cesium hexachlorocerate(IV) in P-3m1 | DFT (r2SCAN) | isotropic shear modulus μ (Hill approximation): 7.43 GPa | E<sub>Hill</sub>: 19.12 GPa | c<sub>11</sub>: 27.67 GPa | c<sub>12</sub>: 10.70 GPa | c<sub>13</sub>: 8.83 GPa
BaSr2Li4 in Immm | PET-OMat-S (machine-learned potential) | isotropic shear modulus μ (Hill approximation): 5.32 GPa | E<sub>Hill</sub>: 13.66 GPa | Hill-averaged Poisson ratio: 0.284 | polycrystalline longitudinal sound velocity: 2.890 km s⁻¹ | transverse sound velocity v<sub>t</sub> of the polycrystalline aggregate: 1.587 km s⁻¹ | Debye temperature from elastic wave velocities: 156.3 K
Al<sub>3</sub>GaLa<sub>2</sub>Rh<sub>4</sub> in P-4m2 | PET-OMat-S (machine-learned potential) | isotropic shear modulus μ (Hill approximation): 26.21 GPa | E<sub>Hill</sub>: 72.81 GPa | c<sub>11</sub>: 154.8 GPa | c<sub>12</sub>: 84.52 GPa | c<sub>13</sub>: 86.97 GPa | c<sub>33</sub>: 156.0 GPa
IrK<sub>4</sub>S<sub>4</sub> in C2/m | MACE-MPA-0 (machine-learned potential) (remark: not the ground state) | isotropic shear modulus μ (Hill approximation): 8.44 GPa | E<sub>Hill</sub>: 22.10 GPa | Hill-averaged Poisson ratio: 0.310 | polycrystalline longitudinal sound velocity: 3.216 km s⁻¹ | transverse sound velocity v<sub>t</sub> of the polycrystalline aggregate: 1.688 km s⁻¹ | Debye temperature from elastic wave velocities: 181.5 K
FeGa<sub>3</sub>La<sub>4</sub>O<sub>12</sub> in P-1 | PET-OMat-S (machine-learned potential) | isotropic shear modulus μ (Hill approximation): 74.51 GPa | E<sub>Hill</sub>: 192.6 GPa | Hill-averaged Poisson ratio: 0.293 | polycrystalline longitudinal sound velocity: 6.110 km s⁻¹ | transverse sound velocity v<sub>t</sub> of the polycrystalline aggregate: 3.308 km s⁻¹ | Debye temperature from elastic wave velocities: 475.5 K
Ba<sub>2</sub>BrSb in R-3m, using the Ba<sub>2</sub>BiBr cell parameters | DFT (r2SCAN) | isotropic shear modulus μ (Hill approximation): 12.36 GPa | E<sub>Hill</sub>: 30.77 GPa | c<sub>11</sub>: 42.38 GPa | c<sub>12</sub>: 13.58 GPa | c<sub>13</sub>: 13.62 GPa
Co<sub>3</sub>Hf<sub>2</sub>Zr in P4/mmm | DFT (r2SCAN) (remark: doubtful) | isotropic shear modulus μ (Hill approximation): 78.84 GPa | E<sub>Hill</sub>: 200.2 GPa | c<sub>11</sub>: 251.2 GPa | c<sub>12</sub>: 92.01 GPa | c<sub>13</sub>: 88.19 GPa | c<sub>33</sub>: 262.5 GPa
Ni<sub>7</sub>Pd<sub>2</sub> in P-62m | EAM (force field) | isotropic shear modulus μ (Hill approximation): 26.32 GPa | E<sub>Hill</sub>: 74.22 GPa | c<sub>11</sub>: 198.1 GPa | c<sub>12</sub>: 127.6 GPa | c<sub>13</sub>: 79.65 GPa | c<sub>33</sub>: 264.4 GPa
Ir<sub>7</sub>Sn in Fm-3m | DFT (r2SCAN) | isotropic shear modulus μ (Hill approximation): 188.7 GPa | E<sub>Hill</sub>: 475.7 GPa | c<sub>11</sub>: 523.5 GPa | c<sub>12</sub>: 234.2 GPa | c<sub>44</sub>: 225.5 GPa | Hill-averaged Poisson ratio: 0.260
LiRhS<sub>2</sub> in R-3m | PET-OMat-S (machine-learned potential) | isotropic shear modulus μ (Hill approximation): 27.12 GPa | E<sub>Hill</sub>: 72.11 GPa | c<sub>11</sub>: 155.4 GPa | c<sub>12</sub>: 65.77 GPa | c<sub>13</sub>: 38.60 GPa | c<sub>33</sub>: 81.92 GPa
BaCuPS4 in I-4 | DFT (PBEsol) | isotropic shear modulus μ (Hill approximation): 10.95 GPa | E<sub>Hill</sub>: 29.80 GPa | c<sub>11</sub>: 68.61 GPa | c<sub>12</sub>: 27.13 GPa | c<sub>13</sub>: 31.01 GPa
BaCs<sub>2</sub>Te<sub>4</sub>Zn<sub>2</sub> in C2/m | DFT (PBEsol) | isotropic shear modulus μ (Hill approximation): 10.73 GPa | E<sub>Hill</sub>: 26.55 GPa | Hill-averaged Poisson ratio: 0.237 | polycrystalline longitudinal sound velocity: 2.474 km s⁻¹ | transverse sound velocity v<sub>t</sub> of the polycrystalline aggregate: 1.452 km s⁻¹
Li<sub>5</sub>PTe in P4/mmm | PET-OMat-S (machine-learned potential) | isotropic shear modulus μ (Hill approximation): 28.59 GPa | E<sub>Hill</sub>: 66.80 GPa | c<sub>11</sub>: 83.90 GPa | c<sub>12</sub>: -6.85 GPa | c<sub>13</sub>: 23.84 GPa | c<sub>33</sub>: 52.49 GPa
Al<sub>2</sub>Ga<sub>2</sub>N<sub>3</sub>Sb in Cm | PET-OMAD-S (machine-learned potential) | isotropic shear modulus μ (Hill approximation): 41.06 GPa | E<sub>Hill</sub>: 106.1 GPa | Hill-averaged Poisson ratio: 0.292 | polycrystalline longitudinal sound velocity: 5.531 km s⁻¹ | transverse sound velocity v<sub>t</sub> of the polycrystalline aggregate: 2.998 km s⁻¹ | Debye temperature from elastic wave velocities: 393.4 K
C<sub>3</sub>HfNb<sub>2</sub>W in R3m | PET-OMat-S (machine-learned potential) | isotropic shear modulus μ (Hill approximation): 82.73 GPa | E<sub>Hill</sub>: 223.9 GPa | c<sub>11</sub>: 457.1 GPa | c<sub>12</sub>: 141.8 GPa | c<sub>13</sub>: 162.4 GPa | c<sub>33</sub>: 441.4 GPa
AuBr<sub>2</sub>ClNa<sub>2</sub>Rb<sub>2</sub> in P2/m | PET-OMat-S (machine-learned potential) | isotropic shear modulus μ (Hill approximation): 7.45 GPa | E<sub>Hill</sub>: 18.86 GPa | Hill-averaged Poisson ratio: 0.266 | polycrystalline longitudinal sound velocity: 2.561 km s⁻¹ | transverse sound velocity v<sub>t</sub> of the polycrystalline aggregate: 1.447 km s⁻¹ | Debye temperature from elastic wave velocities: 145.7 K
Pb<sub>3</sub>S<sub>2</sub>Te in C2/c | PET-OMat-S (machine-learned potential) | isotropic shear modulus μ (Hill approximation): 21.68 GPa | E<sub>Hill</sub>: 55.83 GPa | Hill-averaged Poisson ratio: 0.287 | polycrystalline longitudinal sound velocity: 3.104 km s⁻¹ | transverse sound velocity v<sub>t</sub> of the polycrystalline aggregate: 1.696 km s⁻¹ | Debye temperature from elastic wave velocities: 181.5 K
Cu<sub>4</sub>LiMn<sub>7</sub> in Pmm2 | SevenNet-0 (machine-learned potential) | isotropic shear modulus μ (Hill approximation): 53.05 GPa | E<sub>Hill</sub>: 140.9 GPa | Hill-averaged Poisson ratio: 0.328 | polycrystalline longitudinal sound velocity: 5.138 km s⁻¹ | transverse sound velocity v<sub>t</sub> of the polycrystalline aggregate: 2.601 km s⁻¹ | Debye temperature from elastic wave velocities: 385.7 K
AgCuFe<sub>2</sub>Li<sub>6</sub> in Cm | PET-OMat-S (machine-learned potential) | isotropic shear modulus μ (Hill approximation): 15.36 GPa | E<sub>Hill</sub>: 39.95 GPa | Hill-averaged Poisson ratio: 0.300 | polycrystalline longitudinal sound velocity: 3.821 km s⁻¹ | transverse sound velocity v<sub>t</sub> of the polycrystalline aggregate: 2.042 km s⁻¹ | Debye temperature from elastic wave velocities: 277.6 K
Ba2CaS3 in P-3m1 | DFT (r2SCAN) | isotropic shear modulus μ (Hill approximation): 28.75 GPa | E<sub>Hill</sub>: 72.11 GPa | c<sub>11</sub>: 81.77 GPa | c<sub>12</sub>: 28.28 GPa | c<sub>13</sub>: 34.28 GPa
CoRbSe<sub>2</sub> in C2/c | SevenNet-0 (machine-learned potential) | isotropic shear modulus μ (Hill approximation): 6.11 GPa | E<sub>Hill</sub>: 15.58 GPa | frequency of the highest optical mode at Γ in the computed cell: 258.9 cm⁻¹ | Hill-averaged Poisson ratio: 0.276 | polycrystalline longitudinal sound velocity: 2.187 km s⁻¹ | transverse sound velocity v<sub>t</sub> of the polycrystalline aggregate: 1.216 km s⁻¹
C<sub>7</sub>H<sub>8</sub>N<sub>4</sub>Te in P2<sub>1</sub> | r²SCAN+D3(BJ) | isotropic shear modulus μ (Hill approximation): 3.34 GPa | E<sub>Hill</sub>: 8.53 GPa | Hill-averaged Poisson ratio: 0.279
CoFePd<sub>4</sub> in P2<sub>1</sub>/m | PET-OMat-S (machine-learned potential) | isotropic shear modulus μ (Hill approximation): 60.80 GPa | E<sub>Hill</sub>: 153.1 GPa | Hill-averaged Poisson ratio: 0.259 | polycrystalline longitudinal sound velocity: 4.210 km s⁻¹ | transverse sound velocity v<sub>t</sub> of the polycrystalline aggregate: 2.402 km s⁻¹ | Debye temperature from elastic wave velocities: 328.2 K
Cu<sub>2</sub>Ni<sub>7</sub> in C2/m | EAM (force field) | isotropic shear modulus μ (Hill approximation): 82.32 GPa | E<sub>Hill</sub>: 212.5 GPa | Hill-averaged Poisson ratio: 0.291 | polycrystalline longitudinal sound velocity: 5.585 km s⁻¹ | transverse sound velocity v<sub>t</sub> of the polycrystalline aggregate: 3.034 km s⁻¹ | Debye temperature from elastic wave velocities: 451.8 K
MnPd<sub>2</sub>Pt in P4/mmm | SevenNet-l3i5 (machine-learned potential) | isotropic shear modulus μ (Hill approximation): 67.58 GPa | E<sub>Hill</sub>: 178.8 GPa | c<sub>11</sub>: 212.6 GPa | c<sub>12</sub>: 128.3 GPa | c<sub>13</sub>: 145.1 GPa | c<sub>33</sub>: 263.7 GPa
Al<sub>2</sub>GeMgO<sub>6</sub> in R3 | SevenNet-l3i5 (machine-learned potential) | isotropic shear modulus μ (Hill approximation): 114.7 GPa | E<sub>Hill</sub>: 288.0 GPa | c<sub>11</sub>: 370.7 GPa | c<sub>12</sub>: 137.4 GPa | c<sub>13</sub>: 96.74 GPa | c<sub>33</sub>: 364.9 GPa
C<sub>2</sub>SiZr in P-4m2 | PET-MAD-S 1.6 (machine-learned potential) | isotropic shear modulus μ (Hill approximation): 59.11 GPa | E<sub>Hill</sub>: 158.9 GPa | c<sub>11</sub>: 297.0 GPa | c<sub>12</sub>: 63.51 GPa | c<sub>13</sub>: 140.9 GPa | c<sub>33</sub>: 250.7 GPa
As<sub>2</sub>Ca<sub>3</sub>Cu<sub>3</sub>Sb in P-62m | DFT (r2SCAN) | isotropic shear modulus μ (Hill approximation): 44.58 GPa | E<sub>Hill</sub>: 110.2 GPa | c<sub>11</sub>: 111.4 GPa | c<sub>12</sub>: 36.96 GPa | c<sub>13</sub>: 47.26 GPa | c<sub>33</sub>: 147.9 GPa
VNbWRu3 in P4mm | PET-MAD-S 1.6 (machine-learned potential) | isotropic shear modulus μ (Hill approximation): 56.61 GPa | E<sub>Hill</sub>: 156.3 GPa | c<sub>11</sub>: 378.0 GPa | c<sub>12</sub>: 131.5 GPa | c<sub>13</sub>: 153.5 GPa | c<sub>33</sub>: 331.3 GPa
MgRhRuZr in P-42m | MACE-MPA-0 (machine-learned potential) | isotropic shear modulus μ (Hill approximation): 67.63 GPa | E<sub>Hill</sub>: 176.2 GPa | c<sub>11</sub>: 239.5 GPa | c<sub>12</sub>: 111.3 GPa | c<sub>13</sub>: 95.44 GPa | c<sub>33</sub>: 253.3 GPa
CrHf<sub>4</sub>N<sub>6</sub>Nb in Amm2 | PET-OMat-S (machine-learned potential) | isotropic shear modulus μ (Hill approximation): 117.5 GPa | E<sub>Hill</sub>: 299.4 GPa | Hill-averaged Poisson ratio: 0.274 | polycrystalline longitudinal sound velocity: 5.706 km s⁻¹ | transverse sound velocity v<sub>t</sub> of the polycrystalline aggregate: 3.185 km s⁻¹ | Debye temperature from elastic wave velocities: 471.0 K
Li<sub>2</sub>NaP<sub>2</sub>Y in P-3m1 | MACE-MPA-0 (machine-learned potential) | isotropic shear modulus μ (Hill approximation): 42.33 GPa | E<sub>Hill</sub>: 99.90 GPa | c<sub>11</sub>: 129.6 GPa | c<sub>12</sub>: 32.32 GPa | c<sub>13</sub>: 25.95 GPa | c<sub>33</sub>: 66.18 GPa